Relaxed structures from a DFT study of SiH2I adsorbed on Co/Si-terminated CoSi(100) precovered with 3.4 CH2CHCH2 per nm²

They can include metastable forms and reference structures, such as a clean host or a free molecule. Learned potentials proposed many of the starting structures, and made any amorphous part.

A slab (C12Co48H22ISi49), relaxed in rev-vdW-DF2 with the first 48 atoms held:
132
Lattice="12.4992 0 0 -3.1248 9.3744 0 0 0 22.5" pbc="T T F"
Co 0 2.219 6
Co 6.25 2.219 6
Co 3.125 5.344 6
Co 9.374 5.344 6
Co 0 8.469 6
Co 6.25 8.469 6
Si 0.983 0 6.055
Si 7.232 0 6.055
Si 4.107 3.125 6.055
Si 10.357 3.125 6.055
Si 0.983 6.25 6.055
Si 7.232 6.25 6.055
Si 4.687 0.58 6.874
Si 10.937 0.58 6.874
Co 2.468 1.562 6.929
Co 8.718 1.562 6.929
Si 1.562 3.704 6.874
Si 7.812 3.704 6.874
Co -0.657 4.687 6.929
Co 5.593 4.687 6.929
Si -1.562 6.829 6.874
Si 4.687 6.829 6.874
Co 2.468 7.812 6.929
Co 8.718 7.812 6.929
Co 4.687 2.468 8.21
Co 10.937 2.468 8.21
Co 1.562 5.593 8.21
Co 7.812 5.593 8.21
Co -1.562 8.718 8.21
Co 4.687 8.718 8.21
Si 0.58 1.562 8.264
Si 6.829 1.562 8.264
Si 3.704 4.687 8.264
Si 9.954 4.687 8.264
Si 0.58 7.812 8.264
Si 6.829 7.812 8.264
Co 5.344 0 9.139
Co 11.594 0 9.139
Si 3.125 0.983 9.084
Si 9.374 0.983 9.084
Co 2.219 3.125 9.139
Co 8.469 3.125 9.139
Si 0 4.107 9.084
Si 6.25 4.107 9.084
Co -0.906 6.25 9.139
Co 5.344 6.25 9.139
Si 3.125 7.232 9.084
Si 9.374 7.232 9.084
Co -0.007 2.23 10.41
Co 6.262 2.222 10.431
Co 3.142 5.352 10.416
Co 9.404 5.361 10.413
Co 0.022 8.464 10.416
Co 6.265 8.491 10.422
Si 4.113 3.125 10.494
Si 10.351 3.122 10.507
Si 0.985 6.239 10.493
Si 7.24 6.27 10.472
Si -2.154 9.357 10.471
Si 4.114 9.371 10.507
Si 4.722 0.574 11.292
Si 10.942 0.563 11.323
Co 2.465 1.538 11.27
Si 1.576 3.659 11.296
Si 7.842 3.701 11.3
Co 5.589 4.691 11.32
Si -1.532 6.775 11.317
Si 4.697 6.814 11.325
Co 8.717 1.546 11.406
Co -0.642 4.637 11.389
Co 2.47 7.784 11.351
Co 8.717 7.795 11.378
Co 7.886 5.621 12.538
Co -1.571 8.656 12.55
Co 10.947 2.446 12.593
Co 1.593 5.513 12.567
Co 4.693 8.657 12.6
Co 4.804 2.496 12.676
Si 0.572 1.531 12.817
Si 6.889 1.489 12.849
Si 3.713 4.749 12.789
Si 0.611 7.718 12.821
Si 6.842 7.799 12.839
Si 9.989 4.659 12.875
Si 3.12 0.754 13.267
Co 2.332 2.938 13.441
Si 6.369 4.088 13.399
Co 8.425 3.119 13.51
Co -0.808 6.127 13.478
Co 2.147 9.325 13.455
Co 8.499 9.311 13.482
Si 9.473 0.88 13.646
Si 0.161 3.916 13.643
Co 5.426 6.129 13.557
Si 9.52 7.098 13.613
Si 3.128 7.178 13.656
Si 4.043 2.696 14.784
H 2.293 3.011 14.989
C 12.106 0.447 15.431
C 8.067 2.311 15.408
C -0.188 6.662 15.394
C 4.854 6.811 15.446
C 8.811 1.014 15.471
C 8.738 3.538 15.505
C -0.179 4.144 15.524
C -0.893 5.457 15.493
H 0.897 6.638 15.491
C 3.366 6.675 15.518
C 9.104 7.307 15.485
H 5.219 7.835 15.519
C 8.327 8.579 15.45
H 0.691 0.484 15.572
H 6.997 2.278 15.638
C 5.802 5.791 15.594
H 8.124 0.195 15.718
H 11.576 1.347 15.738
H 9.802 3.528 15.736
H 3.044 5.634 15.67
H -0.644 7.609 15.686
H 8.198 4.427 15.827
H 10.57 5.472 15.827
H 6.831 6.081 15.792
H 7.279 8.533 15.75
H 8.554 6.465 15.92
H -0.767 3.334 15.974
H 4.378 3.515 15.979
H 0.789 4.206 16.048
H 5.51 4.83 16.011
I 4.757 0.465 16.066
H -2.47 7.441 16.062
H 9.612 1.043 16.227
H 2.91 7.327 16.279

A slab (C12Co48H22ISi49), relaxed in rev-vdW-DF2 with the first 48 atoms held:
132
Lattice="12.4992 0 0 -3.1248 9.3744 0 0 0 22.5" pbc="T T F"
Co 0 2.219 6
Co 6.25 2.219 6
Co 3.125 5.344 6
Co 9.374 5.344 6
Co 0 8.469 6
Co 6.25 8.469 6
Si 0.983 0 6.055
Si 7.232 0 6.055
Si 4.107 3.125 6.055
Si 10.357 3.125 6.055
Si 0.983 6.25 6.055
Si 7.232 6.25 6.055
Si 4.687 0.58 6.874
Si 10.937 0.58 6.874
Co 2.468 1.562 6.929
Co 8.718 1.562 6.929
Si 1.562 3.704 6.874
Si 7.812 3.704 6.874
Co -0.657 4.687 6.929
Co 5.593 4.687 6.929
Si -1.562 6.829 6.874
Si 4.687 6.829 6.874
Co 2.468 7.812 6.929
Co 8.718 7.812 6.929
Co 4.687 2.468 8.21
Co 10.937 2.468 8.21
Co 1.562 5.593 8.21
Co 7.812 5.593 8.21
Co -1.562 8.718 8.21
Co 4.687 8.718 8.21
Si 0.58 1.562 8.264
Si 6.829 1.562 8.264
Si 3.704 4.687 8.264
Si 9.954 4.687 8.264
Si 0.58 7.812 8.264
Si 6.829 7.812 8.264
Co 5.344 0 9.139
Co 11.594 0 9.139
Si 3.125 0.983 9.084
Si 9.374 0.983 9.084
Co 2.219 3.125 9.139
Co 8.469 3.125 9.139
Si 0 4.107 9.084
Si 6.25 4.107 9.084
Co -0.906 6.25 9.139
Co 5.344 6.25 9.139
Si 3.125 7.232 9.084
Si 9.374 7.232 9.084
Co -0.007 2.229 10.409
Co 6.261 2.224 10.433
Co 3.144 5.355 10.417
Co 9.405 5.358 10.415
Co 0.02 8.463 10.418
Co 6.266 8.485 10.419
Si 4.113 3.129 10.498
Si 10.353 3.122 10.504
Si 0.985 6.241 10.49
Si 7.241 6.266 10.47
Si -2.156 9.358 10.473
Si 4.116 9.371 10.501
Si 4.717 0.582 11.291
Si 10.94 0.564 11.324
Co 2.463 1.539 11.269
Si 1.577 3.66 11.295
Si 7.836 3.694 11.302
Co 5.586 4.697 11.332
Si -1.53 6.777 11.316
Si 4.699 6.816 11.325
Co 2.468 7.79 11.349
Co 8.721 1.547 11.388
Co -0.638 4.638 11.387
Co 8.716 7.792 11.379
Co 7.882 5.609 12.536
Co 10.941 2.452 12.593
Co 1.59 5.519 12.563
Co -1.573 8.659 12.553
Co 4.688 8.658 12.595
Co 4.82 2.513 12.682
Si 0.569 1.53 12.823
Si 6.895 1.492 12.829
Si 9.986 4.656 12.847
Si 3.712 4.762 12.796
Si 0.603 7.723 12.818
Si 6.842 7.79 12.831
Si 3.122 0.768 13.272
Co 2.335 2.944 13.437
Si 6.381 4.093 13.434
Co 2.142 9.34 13.447
Co 8.433 3.115 13.545
Co -0.812 6.126 13.478
Co 8.483 9.312 13.485
Si 9.451 0.867 13.642
Si 0.166 3.915 13.636
Co 5.424 6.14 13.581
Si 9.518 7.092 13.6
Si 3.103 7.185 13.638
Si 4.055 2.758 14.78
H 2.306 3.004 14.989
C -0.239 6.644 15.412
C 8.305 8.513 15.431
C 12.057 0.396 15.451
C 8.88 1.073 15.489
C 8.95 2.564 15.469
C 7.822 3.399 15.529
C -0.158 4.133 15.52
C -0.917 5.42 15.492
H 0.845 6.635 15.521
C 3.311 6.734 15.508
C 4.789 6.94 15.45
C 9.094 7.251 15.468
H 5.105 7.985 15.471
H 0.64 0.451 15.606
H 7.841 0.73 15.599
C 5.755 5.951 15.643
H 9.927 3.008 15.671
H 3.04 5.681 15.679
H -0.71 7.583 15.7
H 7.25 8.44 15.695
H 11.505 1.273 15.784
H 6.867 2.947 15.823
H 7.954 4.435 15.839
H 10.536 5.39 15.797
H 6.776 6.26 15.846
H 8.54 6.393 15.866
H -0.699 3.303 15.99
H 4.383 3.612 15.953
H 0.819 4.24 16.017
I 4.804 0.548 16.063
H 5.465 4.997 16.077
H 10.002 7.38 16.07
H 2.812 7.383 16.242
H 9.499 0.625 16.279

A slab (C12Co48H22ISi49), relaxed in rev-vdW-DF2 with the first 48 atoms held:
132
Lattice="12.4992 0 0 -3.1248 9.3744 0 0 0 22.5" pbc="T T F"
Co 0 2.219 6
Co 6.25 2.219 6
Co 3.125 5.344 6
Co 9.374 5.344 6
Co 0 8.469 6
Co 6.25 8.469 6
Si 0.983 0 6.055
Si 7.232 0 6.055
Si 4.107 3.125 6.055
Si 10.357 3.125 6.055
Si 0.983 6.25 6.055
Si 7.232 6.25 6.055
Si 4.687 0.58 6.874
Si 10.937 0.58 6.874
Co 2.468 1.562 6.929
Co 8.718 1.562 6.929
Si 1.562 3.704 6.874
Si 7.812 3.704 6.874
Co -0.657 4.687 6.929
Co 5.593 4.687 6.929
Si -1.562 6.829 6.874
Si 4.687 6.829 6.874
Co 2.468 7.812 6.929
Co 8.718 7.812 6.929
Co 4.687 2.468 8.21
Co 10.937 2.468 8.21
Co 1.562 5.593 8.21
Co 7.812 5.593 8.21
Co -1.562 8.718 8.21
Co 4.687 8.718 8.21
Si 0.58 1.562 8.264
Si 6.829 1.562 8.264
Si 3.704 4.687 8.264
Si 9.954 4.687 8.264
Si 0.58 7.812 8.264
Si 6.829 7.812 8.264
Co 5.344 0 9.139
Co 11.594 0 9.139
Si 3.125 0.983 9.084
Si 9.374 0.983 9.084
Co 2.219 3.125 9.139
Co 8.469 3.125 9.139
Si 0 4.107 9.084
Si 6.25 4.107 9.084
Co -0.906 6.25 9.139
Co 5.344 6.25 9.139
Si 3.125 7.232 9.084
Si 9.374 7.232 9.084
Co -0.002 2.231 10.406
Co 6.254 2.219 10.43
Co 3.151 5.355 10.418
Co 9.396 5.352 10.423
Co 0.02 8.461 10.414
Co 6.268 8.482 10.428
Si 4.11 3.133 10.499
Si 10.36 3.142 10.484
Si 0.986 6.242 10.49
Si 7.241 6.266 10.49
Si -2.152 9.358 10.469
Si 4.114 9.364 10.496
Si 4.706 0.577 11.286
Si 10.958 0.575 11.292
Co 2.463 1.544 11.273
Si 1.577 3.667 11.294
Si 7.826 3.699 11.294
Co 5.602 4.687 11.346
Si -1.541 6.78 11.314
Si 4.704 6.816 11.339
Co 8.695 1.588 11.38
Co -0.64 4.65 11.382
Co 2.472 7.793 11.351
Co 8.709 7.797 11.393
Co -1.585 8.66 12.547
Co 10.947 2.475 12.562
Co 1.59 5.523 12.562
Co 7.878 5.548 12.574
Co 4.688 8.679 12.612
Co 4.812 2.504 12.682
Si 0.569 1.549 12.812
Si 6.857 1.479 12.794
Si 3.708 4.755 12.799
Si 0.601 7.722 12.82
Si 9.992 4.643 12.868
Si 6.857 7.762 12.874
Si 3.107 0.755 13.27
Si 9.468 0.854 13.428
Co 2.329 2.95 13.452
Si 6.342 4.065 13.464
Co -0.84 6.15 13.477
Co 2.131 9.341 13.452
Co 8.462 9.353 13.485
Si 0.159 3.939 13.63
Co 5.421 6.134 13.559
Si 9.497 7.109 13.612
Si 3.093 7.21 13.638
Co 8.464 3.004 13.706
Si 4.043 2.675 14.779
H 2.291 3.039 15
C 12.273 0.468 15.384
C 8.913 1.661 15.406
C -0.294 6.68 15.404
C 5.661 7.001 15.428
H 5.434 8.069 15.42
H 0.864 0.413 15.456
C 7.468 3.637 15.482
C -0.248 4.145 15.502
C -0.972 5.453 15.464
C 4.603 6.091 15.505
C 3.182 6.557 15.46
H 0.786 6.691 15.534
C 9.038 7.322 15.479
C 8.383 8.668 15.463
C 8.78 3.086 15.622
H 2.49 5.71 15.565
H 8.033 1.055 15.658
H 11.854 1.414 15.726
H -0.782 7.608 15.7
H 9.85 1.245 15.792
H 6.64 2.99 15.797
H 7.344 4.686 15.76
H 10.482 5.451 15.775
H 8.38 6.519 15.831
H -0.857 3.329 15.911
H 6.613 6.727 15.876
H 7.37 8.737 15.858
H 4.433 3.461 15.978
H 9.615 3.679 15.992
H 4.804 5.13 15.975
I 4.856 0.464 16.074
H 0.694 4.193 16.072
H 9.924 7.332 16.127
H 2.961 7.302 16.242

A slab (C12Co48H22ISi49), relaxed in rev-vdW-DF2 with the first 48 atoms held:
132
Lattice="12.4992 0 0 -3.1248 9.3744 0 0 0 22.5" pbc="T T F"
Co 0 2.219 6
Co 6.25 2.219 6
Co 3.125 5.344 6
Co 9.374 5.344 6
Co 0 8.469 6
Co 6.25 8.469 6
Si 0.983 0 6.055
Si 7.232 0 6.055
Si 4.107 3.125 6.055
Si 10.357 3.125 6.055
Si 0.983 6.25 6.055
Si 7.232 6.25 6.055
Si 4.687 0.58 6.874
Si 10.937 0.58 6.874
Co 2.468 1.562 6.929
Co 8.718 1.562 6.929
Si 1.562 3.704 6.874
Si 7.812 3.704 6.874
Co -0.657 4.687 6.929
Co 5.593 4.687 6.929
Si -1.562 6.829 6.874
Si 4.687 6.829 6.874
Co 2.468 7.812 6.929
Co 8.718 7.812 6.929
Co 4.687 2.468 8.21
Co 10.937 2.468 8.21
Co 1.562 5.593 8.21
Co 7.812 5.593 8.21
Co -1.562 8.718 8.21
Co 4.687 8.718 8.21
Si 0.58 1.562 8.264
Si 6.829 1.562 8.264
Si 3.704 4.687 8.264
Si 9.954 4.687 8.264
Si 0.58 7.812 8.264
Si 6.829 7.812 8.264
Co 5.344 0 9.139
Co 11.594 0 9.139
Si 3.125 0.983 9.084
Si 9.374 0.983 9.084
Co 2.219 3.125 9.139
Co 8.469 3.125 9.139
Si 0 4.107 9.084
Si 6.25 4.107 9.084
Co -0.906 6.25 9.139
Co 5.344 6.25 9.139
Si 3.125 7.232 9.084
Si 9.374 7.232 9.084
Co -0.004 2.231 10.411
Co 6.265 2.222 10.427
Co 3.146 5.359 10.412
Co 9.401 5.357 10.417
Co 0.021 8.463 10.416
Co 6.264 8.487 10.422
Si 4.113 3.131 10.49
Si 10.354 3.122 10.503
Si 0.986 6.24 10.491
Si 7.239 6.27 10.473
Si -2.157 9.36 10.473
Si 4.117 9.369 10.504
Si 4.718 0.578 11.287
Si 10.939 0.565 11.326
Co 2.464 1.543 11.271
Si 1.581 3.662 11.297
Si 7.835 3.694 11.299
Co 5.585 4.694 11.326
Si -1.534 6.772 11.313
Si 4.701 6.815 11.341
Co 8.722 1.547 11.389
Co -0.636 4.636 11.387
Co 2.468 7.792 11.354
Co 8.71 7.796 11.38
Co 7.874 5.606 12.537
Co -1.575 8.649 12.545
Co 10.945 2.454 12.593
Co 1.596 5.517 12.56
Co 4.689 8.669 12.605
Co 4.823 2.5 12.658
Si 0.576 1.543 12.827
Si 6.896 1.492 12.827
Si 3.718 4.748 12.798
Si 9.982 4.655 12.841
Si 0.606 7.713 12.819
Si 6.842 7.796 12.873
Si 3.108 0.751 13.261
Si 6.377 4.081 13.425
Co 2.358 2.943 13.457
Co 8.431 3.11 13.542
Co -0.825 6.127 13.478
Co 2.133 9.348 13.456
Co 8.507 9.316 13.482
Si 0.176 3.92 13.639
Co 5.425 6.122 13.561
Si 9.505 7.095 13.6
Si 3.109 7.215 13.637
Si 9.475 0.878 13.66
Si 4.096 2.624 14.766
H 2.371 3.041 15.012
C 12.23 0.407 15.419
C -0.321 6.657 15.419
C 8.389 8.575 15.449
H 0.82 0.404 15.521
C 8.922 1.129 15.512
C 8.925 2.623 15.474
C 7.752 3.401 15.508
C -0.171 4.138 15.519
C -0.957 5.408 15.479
C 4.573 6.045 15.499
C 3.173 6.567 15.457
C 5.669 6.907 15.461
C 9.055 7.243 15.466
H 5.486 7.982 15.487
H 2.447 5.751 15.573
H 0.756 6.697 15.556
H 7.906 0.734 15.66
H 9.874 3.112 15.697
H -0.833 7.576 15.699
H 11.742 1.319 15.764
H 6.819 2.898 15.79
H 7.818 4.446 15.821
H 10.49 5.346 15.759
H 8.388 6.432 15.781
H 7.358 8.605 15.781
H 4.568 3.392 15.948
H 4.729 5.058 15.93
H 6.608 6.569 15.893
H -0.708 3.301 15.981
H 0.795 4.257 16.035
I 4.779 0.402 16.076
H 9.928 7.243 16.13
H 2.987 7.325 16.236
H 9.586 0.731 16.294

A slab (C12Co48H20Si48), relaxed in rev-vdW-DF2 with the first 48 atoms held:
128
Lattice="12.4992 0 0 -3.1248 9.3744 0 0 0 22.5" pbc="T T F"
Co 0 2.219 6
Co 6.25 2.219 6
Co 3.125 5.344 6
Co 9.374 5.344 6
Co 0 8.469 6
Co 6.25 8.469 6
Si 0.983 0 6.055
Si 7.232 0 6.055
Si 4.107 3.125 6.055
Si 10.357 3.125 6.055
Si 0.983 6.25 6.055
Si 7.232 6.25 6.055
Si 4.687 0.58 6.874
Si 10.937 0.58 6.874
Co 2.468 1.562 6.929
Co 8.718 1.562 6.929
Si 1.562 3.704 6.874
Si 7.812 3.704 6.874
Co -0.657 4.687 6.929
Co 5.593 4.687 6.929
Si -1.562 6.829 6.874
Si 4.687 6.829 6.874
Co 2.468 7.812 6.929
Co 8.718 7.812 6.929
Co 4.687 2.468 8.21
Co 10.937 2.468 8.21
Co 1.562 5.593 8.21
Co 7.812 5.593 8.21
Co -1.562 8.718 8.21
Co 4.687 8.718 8.21
Si 0.58 1.562 8.264
Si 6.829 1.562 8.264
Si 3.704 4.687 8.264
Si 9.954 4.687 8.264
Si 0.58 7.812 8.264
Si 6.829 7.812 8.264
Co 5.344 0 9.139
Co 11.594 0 9.139
Si 3.125 0.983 9.084
Si 9.374 0.983 9.084
Co 2.219 3.125 9.139
Co 8.469 3.125 9.139
Si 0 4.107 9.084
Si 6.25 4.107 9.084
Co -0.906 6.25 9.139
Co 5.344 6.25 9.139
Si 3.125 7.232 9.084
Si 9.374 7.232 9.084
Co 0.005 2.233 10.421
Co 6.273 2.225 10.421
Co 3.141 5.347 10.407
Co 9.407 5.365 10.416
Co 0.01 8.463 10.412
Co 6.27 8.493 10.42
Si 4.112 3.122 10.482
Si 10.355 3.123 10.509
Si 0.979 6.238 10.493
Si 7.242 6.272 10.472
Si -2.152 9.363 10.492
Si 4.113 9.372 10.503
Si 4.697 0.569 11.28
Si 10.95 0.563 11.334
Co 2.486 1.513 11.29
Si 1.573 3.667 11.292
Si 7.847 3.701 11.296
Co 5.59 4.691 11.299
Si -1.532 6.8 11.325
Si 4.694 6.8 11.327
Co 2.474 7.765 11.318
Co 8.716 1.546 11.412
Co -0.646 4.654 11.389
Co 8.722 7.791 11.389
Co 7.871 5.612 12.537
Co 4.749 2.501 12.592
Co 10.944 2.455 12.598
Co 1.611 5.55 12.565
Co -1.539 8.701 12.579
Co 4.708 8.654 12.576
Si 0.587 1.548 12.843
Si 6.867 1.53 12.843
Si 3.721 4.703 12.813
Si 0.606 7.787 12.821
Si 6.835 7.784 12.844
Si 9.984 4.666 12.865
Co 2.289 3.018 13.344
Co 2.205 9.34 13.344
Si 3.227 0.903 13.432
Si 6.341 4.071 13.373
Co 8.419 3.118 13.523
Co -0.809 6.164 13.482
Co 8.505 9.305 13.489
Si 9.48 0.873 13.631
Si 0.162 3.959 13.613
Co 5.39 6.115 13.57
Si 9.524 7.107 13.611
Si 3.161 7.2 13.611
C 8.772 0.945 15.44
C 8.044 2.256 15.408
C -0.262 6.717 15.419
C 8.929 7.186 15.448
C 8.275 8.529 15.439
C 12.128 0.354 15.461
C 8.759 3.459 15.524
C -0.055 4.172 15.529
C 5.383 5.314 15.515
C -0.84 5.442 15.494
C 4.835 6.618 15.487
H 0.818 6.82 15.531
C 3.353 6.892 15.515
H 8.092 0.102 15.617
H 0.713 0.33 15.599
H 6.971 2.249 15.63
H 8.208 6.384 15.65
H 9.827 3.401 15.743
H 4.713 4.463 15.676
H -0.834 7.598 15.713
H 7.224 8.558 15.726
H 11.643 1.271 15.796
H 10.607 5.362 15.764
H 2.783 6.003 15.827
H 5.484 7.443 15.792
H 8.266 4.364 15.877
H 6.382 5.187 15.942
H -0.584 3.342 16.016
H 0.938 4.287 15.991
H 9.553 0.948 16.217
H 9.745 7.129 16.183
H 3.083 7.745 16.155
